Simulation summary

1. CdGaSbTe (#160): r2SCAN+rVV10 density 5.71 g/cm^3, energy above the convex hull of competing phases 42 meV atom⁻¹, cohesive energy of the solid 2.72 eV/atom
2. Cs2Ni(NO3)4 (#2): r2SCAN+rVV10 density 3.34 g/cm^3, energy above the convex hull of competing phases -4 meV atom⁻¹, cohesive energy of the solid 4.01 eV/atom
3. Ag3BiSe4 (#12): r2SCAN+rVV10 density 7.76 g/cm^3, energy above the convex hull of competing phases 27 meV atom⁻¹, cohesive energy of the solid 3.05 eV/atom, density of states at the Fermi level 0.37 per eV per atom
4. GdYO2 (#194): BEEF-vdW density 6.16 g/cm^3, energy above the convex hull of competing phases 87 meV atom⁻¹, density of states at the Fermi level 0.37 per eV per atom
5. Zr3AsTe3 (#176): r2SCAN+rVV10 density 6.04 g/cm^3, energy above the convex hull of competing phases 20 meV atom⁻¹, cohesive energy of the solid 5.22 eV/atom, density of states at the Fermi level 0.52 per eV per atom
6. CrAl31Bi16Sb16 (#5): r2SCAN+rVV10 density 5.26 g/cm^3, energy above the convex hull of competing phases 53 meV atom⁻¹, cohesive energy of the solid 3.29 eV/atom, density of states at the Fermi level 0.00 per eV per atom
7. GeNbSe (#129): r2SCAN density 6.80 g/cm^3, energy above the convex hull of competing phases 122 meV atom⁻¹, cohesive energy of the solid 4.85 eV/atom, density of states at the Fermi level 0.42 per eV per atom
8. AlTiN2 (#166): LDA density 4.95 g/cm^3, energy above the convex hull of competing phases 176 meV atom⁻¹, density of states at the Fermi level 0.31 per eV per atom
9. Gd12Ta3AsO28 (C2/m): r2SCAN density 8.34 g/cm^3, energy above the convex hull of competing phases 15 meV atom⁻¹, cohesive energy of the solid 6.99 eV/atom
10. V3W2O12 (#60): r2SCAN density 4.39 g/cm^3, energy above the convex hull of competing phases 66 meV atom⁻¹, cohesive energy of the solid 6.19 eV/atom
11. SrV2O5 (#59): r2SCAN+rVV10 density 4.33 g/cm^3, energy above the convex hull of competing phases 17 meV atom⁻¹, cohesive energy of the solid 6.21 eV/atom
12. Na2SrAl4Si4O16 (#45): r2SCAN density 2.91 g/cm^3, energy above the convex hull of competing phases -8 meV atom⁻¹, cohesive energy of the solid 6.18 eV/atom; vs lab value: density 2.95 g/cm³ (stronalsite, minor Ba present, specific gravity)
13. HfPd5 (#12): r2SCAN+rVV10 density 12.78 g/cm^3, energy above the convex hull of competing phases 62 meV atom⁻¹, cohesive energy of the solid 5.40 eV/atom, density of states at the Fermi level 0.40 per eV per atom
14. Cu2CdSiSe4 (Pmn21): r2SCAN+rVV10 density 5.48 g/cm^3, energy above the convex hull of competing phases -1 meV atom⁻¹, cohesive energy of the solid 3.61 eV/atom
15. Y2Co3Si (#166): r2SCAN density 6.78 g/cm^3, energy above the convex hull of competing phases 123 meV atom⁻¹, cohesive energy of the solid 4.82 eV/atom, density of states at the Fermi level 0.43 per eV per atom
16. Ho2TeSe2 (Fddd): r2SCAN+rVV10 density 6.82 g/cm^3, energy above the convex hull of competing phases 7 meV atom⁻¹
17. half-Heusler ScNiSb: r2SCAN density 6.67 g/cm^3, energy above the convex hull of competing phases -239 meV atom⁻¹, cohesive energy of the solid 4.73 eV/atom
18. TaSi31 (#8): r2SCAN density 2.67 g/cm^3, energy above the convex hull of competing phases 162 meV atom⁻¹, cohesive energy of the solid 4.65 eV/atom
19. SrBi3 (#221): r2SCAN density 9.20 g/cm^3, energy above the convex hull of competing phases 54 meV atom⁻¹, cohesive energy of the solid 2.63 eV/atom, density of states at the Fermi level 0.44 per eV per atom
20. NdMn4Si2 (#136): r2SCAN density 5.92 g/cm^3, energy above the convex hull of competing phases -16 meV atom⁻¹, density of states at the Fermi level 0.44 per eV per atom
21. ordered CdTe0.75Se0.25 (#121): r2SCAN density 5.62 g/cm^3, energy above the convex hull of competing phases 7 meV atom⁻¹, cohesive energy of the solid 2.31 eV/atom
22. Hg2CdTeSe2 (#36): r2SCAN+rVV10 density 7.20 g/cm^3, energy above the convex hull of competing phases 43 meV atom⁻¹, cohesive energy of the solid 2.12 eV/atom
23. Ba5Tl2I2 (#64): r2SCAN+rVV10 density 5.74 g/cm^3, energy above the convex hull of competing phases -11 meV atom⁻¹, cohesive energy of the solid 3.09 eV/atom
24. Sr4AlSn5O16 (#8): r2SCAN density 5.27 g/cm^3, energy above the convex hull of competing phases 169 meV atom⁻¹, cohesive energy of the solid 5.06 eV/atom
25. titanium trialuminide (#139): r2SCAN density 3.43 g/cm^3, energy above the convex hull of competing phases -68 meV atom⁻¹, cohesive energy of the solid 4.30 eV/atom, density of states at the Fermi level 0.31 per eV per atom; vs lab value: TiAl3 (tetragonal, I4/mmm): density 3.37 g/cm³
26. CrTeCl (P3m1): r2SCAN+rVV10 density 4.81 g/cm^3, energy above the convex hull of competing phases 19 meV atom⁻¹, cohesive energy of the solid 3.46 eV/atom
27. FeSn2(CN)6 (#147): r2SCAN+rVV10 density 3.25 g/cm^3, energy above the convex hull of competing phases 249 meV atom⁻¹, cohesive energy of the solid 5.58 eV/atom
28. copper zinc germanium sulfide (#7): r2SCAN density 4.40 g/cm^3, energy above the convex hull of competing phases -2 meV atom⁻¹, cohesive energy of the solid 3.67 eV/atom; vs lab value: Cu2ZnGeS4 (orthorhombic, Pmn21): density 4.34 g/cm³ (experimental density)
29. UFe2Si2 (#139): r2SCAN density 8.63 g/cm^3, energy above the convex hull of competing phases -39 meV atom⁻¹, cohesive energy of the solid 5.25 eV/atom, density of states at the Fermi level 0.48 per eV per atom
30. Zr27PTe26 (#187): r2SCAN density 7.43 g/cm^3, energy above the convex hull of competing phases 15 meV atom⁻¹, cohesive energy of the solid 5.05 eV/atom, density of states at the Fermi level 0.13 per eV per atom
31. barium oxide (#216): r2SCAN density 4.90 g/cm^3, energy above the convex hull of competing phases 95 meV atom⁻¹, cohesive energy of the solid 5.10 eV/atom; vs lab value: BaO (Fm-3m): cohesive energy 983 kJ/mol (298 K, standard enthalpy of atomisation); BaO (halite type, Fm-3m): density 6.02 g/cm³
32. silica (#8): r2SCAN+rVV10 density 1.82 g/cm^3, energy above the convex hull of competing phases 45 meV atom⁻¹, cohesive energy of the solid 6.52 eV/atom; vs lab value: SiO2 (hexagonal quartz-like): density 2.65 g/cm³; SiO2 (α-quartz, P3121): cohesive energy 6.3861 eV per atom (0 K)